Computed values

| compound | space group | case | method | remark | highest zone-center phonon [cm-1] |
|---|---|---|---|---|---|
| layered hexagonal MgMoN<sub>2</sub> | - | +2.25% shear, axes [0001] and [11-20] | DFT-PBEsol | without LO-TO splitting | 784 |
| TaWMoN3 | R3 | - | DFT-HSE06 | without LO-TO splitting | 571 |
| Sn<sub>2</sub>PbSi<sub>5</sub> | P-42m, No. 111 | lattice fixed to that of Sn<sub>2</sub>GeSi<sub>5</sub> | HISS | without LO-TO splitting | 498 |
| NbPd<sub>4</sub> | I4/m, No. 87 | -1% equibiaxial strain in (001) | DFT-HSE06 | without LO-TO splitting | 206 |
| SrAg<sub>2</sub>GeS<sub>4</sub> | I222, No. 23 | - | DFT (LDA) | without LO-TO splitting | 394 |
| ordered In<sub>0.25</sub>Al<sub>0.75</sub>P<sub>0.75</sub>Sb<sub>0.25</sub> | Pmm2, No. 25 | +3% equibiaxial strain in (001) | DFT (LDA) | without LO-TO splitting | 401 |
| Ba<sub>4</sub>CuPdO<sub>6</sub> | C2/m, No. 12 | - | DFT-PBEsol | without LO-TO splitting | 484 |
| RuCuIn | P4/nmm, No. 129 | - | DFT-PBEsol | without LO-TO splitting | 257 |
| Cs<sub>2</sub>SeI<sub>4</sub> | I4/mmm, No. 139 | +3% equibiaxial strain in (001) | DFT-PBEsol | without LO-TO splitting | 150 |
| CuAlF<sub>5</sub> | Immm, No. 71 | - | DFT-r2SCAN | without LO-TO splitting | 726 |
| TiVB<sub>4</sub> | Immm, No. 71 | - | DFT-PBEsol | without LO-TO splitting | 930 |
| Sr4CdSnP2As2 | Pm | - | DFT-r2SCAN | without LO-TO splitting | 329 |
| HfPd6Zn | P4/mmm | -0.75% biaxial strain in the (001) plane | DFT-PBEsol | without LO-TO splitting | 216 |
| In<sub>2</sub>Ga<sub>4</sub>As<sub>3</sub>Sb<sub>3</sub> | P3m1, No. 156 | - | DFT-r2SCAN | without LO-TO splitting | 254 |
| ordered Ga<sub>0.4</sub>Al<sub>0.6</sub>As | Cm, No. 8 | [100] axis strained uniaxially by -2.4% | DFT-HSE06 | without LO-TO splitting | 381 |
| CsKSe | F-43m | - | DFT-PBEsol | without LO-TO splitting | 101 |